Within r²SCAN, hydrogen at an interstitial site near the junction of monoclinic-phase HfO2(001) and amorphous SiO2 (4.4 Å into the amorphous SiO2 from interface 2, bonded to 1 O at charge +1, bonded to 1 Si at charge -1) (remark: one site in one model; a metastable level in HSE06; its depth differs with its charge; the same calculation in HSE06 missed its lab check) is found to have a +1/0 transition energy with respect to the valence-band top of monoclinic HfO2 of 3.81 eV.

A W atom (bonded to 6 F, and to Mo of the surface) of intact adsorbed WF6 on clean (110) surface of molybdenum (coverage 0.89 per nm²) was studied in r2SCAN ΔSCF on r2SCAN+rVV10 geometries (remark: its lab check passed, but had no case like this; partly dissociated, with a bond stretched by over 18%; its calibration, in a metal, may not carry over; at best metastable, as a reacted form is lower; less sure for a transition metal in a compound), where its binding energy of the W 4f7/2 photoemission line (zero at the Fermi level, calibrated using one measured line) equals 33.51 eV.

Within LAK on r2SCAN geometries, an O atom (bonded to 2 In, 1 Ga and 1 Zn; 3.40 Å from the defect) at interstitial H (charge +1; as a hydroxyl; nearest metals Ga at 2.3 Å, In at 2.8 Å, In at 2.9 Å, In at 3.2 Å and In at 3.3 Å) in low-density non-crystalline InGaZnO4 (mass density 5.53 g/cm³) (remark: such values missed their lab check; a learned potential made the glass) is found to have a NQCC C_Q for ¹⁷O of 3.59 MHz.

cyclohexa-1,3-diene on the Rh(111) surface (1.57 nm² cell, chd: 1,3-cyclohexadiene) was studied in optB88-vdW//rev-vdW-DF2 (remark: not checked against measurements), where its mean adsorption energy (per adsorbate, negative for favorable adsorption) at a surface density of 0.6 nm⁻² equals -2.36 eV, its mean adsorption energy (per adsorbate, negative for favorable adsorption) at a surface density of 1.3 nm⁻² equals -2.32 eV, its mean adsorption energy (per adsorbate, negative for favorable adsorption) at a surface density of 1.9 nm⁻² equals -2.30 eV and its mean adsorption energy (per adsorbate, negative for favorable adsorption) at a surface density of 2.5 nm⁻² equals -2.24 eV.

Within LDA, the AbA–BcB stacking of bilayer MoSSe with its S-Mo-Se sheets in S-to-S contact (sites lettered from the bottom, anions in capitals) (remark: not checked against measurements) is found to have a distance from the top atomic plane of the lower layer to the bottom atomic plane of the upper layer of 2.843 angstrom, an electrostatic potential of the top vacuum region relative to the bottom one of -101.0 mV, an interlayer C-mode frequency (rigid-layer approximation) of 23.2 cm⁻¹, an ω_LBM (rigid layers) of 34.9 cm⁻¹, a valence-band splitting Δv(K) between the two highest bands of 106 meV and an average electrostatic potential at the top-layer atoms relative to the bottom-layer atoms of -98.4 mV.

Within r²SCAN, the point defect Li(Ti) in AlTiN2 (I41/amd) (an ordered alloy) (remark: not checked against measurements) is found to have a solution energy of Li relative to bulk Li and bulk Ti of 0.77 eV.

Within B3LYP-D4/C-PCM, the aqueous cleavage of the In-O bond of In(OH)2(H2O)-OSn(OH)3 (a cluster model of an oxide of In, Ga, Zn or Sn, such as IGZO or ITO) by OH⁻ (3 further explicit waters, etchant at 1 mol/L, hydrolysis) (remark: this method missed its lab check; the metal has fewer neighbors than in many solids, so may react far more easily than its film; the metal may hold too few waters; ωB97M-V's barriers on metals are below measured ones; forms with a further bridge, which can be much lower, were left out) is found to have an increase in Gibbs energy at 25 °C across the pair of points setting the barrier in ωB97M-V of 36.9 kJ/mol.

Within r2SCAN+rVV10, AlMe3 adsorbed on TiN(111), with a full layer of O in the places of the next N (coverage 1.08 per nm², intact) (remark: an idealized termination; at best metastable, as a reacted form is lower in r2SCAN+rVV10; a bond of the surface opens) is found to have a shortest interfacial C-Ti bond, adsorbate C to substrate Ti of 2.14 angstrom, a shortest interfacial Al-O bond, adsorbate Al to substrate O of 1.89 angstrom, a largest change in Al–C bond distance upon adsorption of 0.333 angstrom and a largest change in C–H bond distance upon adsorption of 0.012 angstrom.

Within HSE06 on r2SCAN geometries, an H atom (neighbours Zn at 1.67 Å (which has 3 O), In at 1.83 Å (4 O); nearest O at 2.32 and 2.72 Å) at an O vacancy holding one H (charge 0; as H on metal; the missing O was bonded to 3 In and 1 Zn; nearest metals Ga at 1.7 Å, In at 1.8 Å, In at 2.3 Å, Zn at 2.9 Å and In at 3.6 Å) in a-In–Ga–Zn–O with cation ratio In:Ga:Zn = 2:1:1 (remark: not checked against measurements; a learned potential made the glass; this form is never the stable one in HSE06) is found to have a ¹H isotropic hyperfine coupling constant of 9.6 MHz, a ¹H A-tensor principal value (smallest by absolute value) of 8.0 MHz, a middle eigenvalue of the ¹H hyperfine matrix (ordered by magnitude) of 8.6 MHz and a principal ¹H hyperfine coupling constant of greatest magnitude of 12.1 MHz.

The etch step (*C)3SiH + H2O(g) + H2O(g) → (*C)3Si(OH) + H2(g) + H2O(g) (H2O replacing H, with a second H2O as the proton's relay) on 4H-SiC(0001), with one H on each top Si atom (0.98 nm² cell) was studied in HSE06-D3(BJ)//r2SCAN+rVV10 with a CCSD(T) cluster correction (remark: not checked against measurements; on the hexagonally stacked one of this polytype's two terraces), where its energy of co-adsorption of both molecules prior to reaction (exothermic negative) equals -0.43 eV, its overall reaction energy (isolated reactants to isolated products) equals -0.90 eV, its energy of the adsorbed products relative to the separated reactants equals -1.20 eV and its E(both gaseous products desorbed) − E(both adsorbed) equals 0.30 eV.

Within r2SCAN+rVV10 with HSE06 band edges + a hydrogenic model with r2SCAN's band mass, the point defect Cl(i) in indium(III) antimonide (InSb) (in the growth that favours it most, with chemical potentials relative to the elements of -1.81 eV for Cl) (remark: an unsure finite-size correction; a lower state may be missing; not checked against measurements) is found to have a defect formation energy of the 0 charge state for EF at the valence band edge of 1.83 eV.

the gas-phase ion-pair formation e⁻ + Te(OH)(OiPr) → Te(OiPr)⁺ + OH⁻ + e⁻ was studied in ωB97M-V//ωB97X-D3(BJ) (remark: not checked against measurements), where its Eth (thermochemical, 0 K) equals 9.19 eV.

The point defect Sn(Ga) in gallium(III) arsenide (GaAs) was studied in DD-RSH-CAM, where its r_min(Sn–As), charge state q = +1 equals 2.57 angstrom and its off-center displacement of Sn (charge state +1) equals 0.03 angstrom.

Within one-shot HSE06 on r2SCAN+rVV10 orbitals and geometries, a free-standing (001) slab of monoclinic (P21/c) ZrO2 with 6 cation layers (with 2 × (O replaced by NH) on each face per 27 Å² cell) (remark: not checked against measurements; sensitive to the arrangement of H; the k-mesh can miss a band edge) is found to have a mean electron affinity χ of the two faces, referenced to the bulk conduction band minimum of 1.32 eV.

Within rev-vdW-DF2, AA-stacked bilayer MoSe2 (parallel, AbA AbA) (under a vertical pressure of 0.5 GPa, sites lettered from the bottom, anions in capitals) (remark: not checked against measurements; sensitive to the choice of valence shells) is found to have a relative enthalpy ΔH with respect to AbA BcB stacking of 94.68 meV per unit cell and a distance from the top atomic plane of the lower layer to the bottom atomic plane of the upper layer of 3.706 angstrom.

Within r2SCAN on r2SCAN+rVV10 geometries, 2H-MoTe2 (P63/mmc) with Ta on 12.5% of the Mo sites (1.6×10²¹ cm⁻³) (bulk layered crystal, periodic array of neutral dopants, at the undoped r2SCAN+rVV10 lattice, no spin-orbit coupling) (remark: not checked against measurements) is found to have an EV(doped) − EV(undoped) with the host cores aligned of 0.137 eV, a spectral weight retained by the valence band edge of 93 %, a Ta contribution to the valence band maximum of 7.8 %, a shift of the conduction band minimum on doping, referenced to the host atomic cores of 0.088 eV, a Bloch spectral weight of the CB edge of 92 % and a Ta character at the bottom of the conduction band of 2.9 %.

The reaction InMe3 → InMe2* + Me* (dissociative adsorption) on bare α-Al2O3(0001) (1.37 nm² cell) was studied in r2SCAN+rVV10 (remark: this method missed its lab check on barriers; no saddle was found), where its activation barrier (from the start of the path) equals 0.00 eV.

Within harmonic transition-state theory on optB88-vdW//rev-vdW-DF2, the reaction Ir(acac)(CO)2* → Ir(CH3C(O)CC(CH3)O)(CO)2* + H* on Ir(111) precovered with 7.4 Si per nm² (1.61 nm² cell, acac: acetylacetonate) (remark: the same calculation in rev-vdW-DF2 missed its lab check on clean surfaces' barriers; may be too fast, as any rise to the separated fragments isn't counted) is found to have a log10(k1/s⁻¹), forward step, T = 200 °C of 1.6, a log10(k1/s⁻¹), forward step, T = 300 °C of 3.8, a log10(k1/s⁻¹), forward step, T = 400 °C of 5.3 and a log₁₀ of the surface reaction probability per collision from the gas phase at 300 °C of 0.0.

Within HSE06 ΔSCF on r2SCAN+rVV10 geometries, a C atom (bonded to 3 F and C; C-F 1.34 Å, C-C 1.52 Å) of gaseous hexafluoroacetylacetone (enol) (Hhfac) (isolated molecule) is found to have a C 1s BE (vs. E_vac, one-point calibration to experiment) of 299.36 eV and a C 1s binding energy shift relative to C bonded to 4 H in gas-phase CH4 of 8.52 eV.

Cu at the Σ5 (310)[001] symmetric tilt grain boundary in fcc Al (interstitial, 0.99 solute atoms per nm²) was studied in r2SCAN + Landauer transport (remark: this method missed its lab check on pure metals' clean boundaries; may not be converged), where its change in specific resistance relative to the clean grain boundary equals -0.002 fΩ m², its RA equals 0.343 fΩ m², its average reflection probability R equals 33.0 % and its Landauer conductance divided by cross-sectional area equals 0.9621 ×10¹⁵ S/m².

SiH2F-H oxidation at the Si-H bond (oxidant: H2O2, solvent: water) (3 further explicit waters, etchant at 1 mol/L, multistep oxidation) was studied in PBE0-D3(BJ)/SMD//B3LYP-D4 (remark: this method missed its lab check), where its relative Gibbs energy of the pre-reactive complex (25 °C, separated reactants as zero) equals 23.8 kJ/mol, its ΔG(INT1, adduct) at 25 °C relative to separated reactants equals 15.9 kJ/mol, its G_rel of the 2nd TS (2 H transfers, T = 25 °C, zero at isolated reactants) equals 39.3 kJ/mol, its ΔG of the second intermediate vs. separated reactants (adduct, 25 °C) equals 34.2 kJ/mol, its Gibbs energy of the third transition state relative to the separated reactants (Si-O forms, H-O forms, Si-H breaks and O-O breaks, 25 °C) equals 86.4 kJ/mol and its Gibbs free energy of the product complex relative to the separated reactants at 25 °C equals -429.8 kJ/mol.

Within HSE06 on r2SCAN geometries, InP (F-43m) at a substitutional Si doping level of 6.1×10²⁰ cm⁻³ (In-site dopant fraction x = 3.12%) (periodic array of neutral dopants, at the undoped r2SCAN+rVV10 lattice, no spin-orbit coupling) (remark: not checked against measurements; the Fermi level is uncertain; the sampled k-points may miss some valleys) is found to have an electron Fermi energy referenced to the conduction band edge of 1.006 eV.

The point defect Zn(Al) in aluminum antimonide (AlSb) (charge -1, no free-carrier scattering, 1e20 defects/cm³) was studied in PBEsol (partly with r2SCAN force constants) + T-matrix and Boltzmann transport (remark: the same calculation in r2SCAN missed its lab check on dopants that give free carriers; the defect's scattering is probably a little low), where its κL (300 K, boundary MFP 20 nm) equals 4.30 W/(m K), its κL (300 K, boundary MFP 100 nm) equals 9.45 W/(m K) and its κL (300 K, boundary MFP 1000 nm) equals 19.0 W/(m K).

A Ga atom (with a share of the trapped electrons; neighbours O at 1.80, 1.88 and 1.90 Å; nearest metal Zn at 2.56 Å; 1.65 Å from the defect) at an O vacancy (charge 0; the missing O was bonded to 1 Ga and 3 Zn; nearest metals Zn at 1.5 Å, Ga at 1.7 Å, Zn at 1.8 Å, Zn at 2.5 Å and Ga at 3.3 Å) in non-crystalline Ga-Zn oxide of metal composition Ga:Zn = 1:1 was studied in r2SCAN ΔSCF (remark: not checked against measurements; a learned potential made the glass), where its Ga 2p core-level binding energy shift relative to the Ga average in the defect-free film equals -0.54 eV.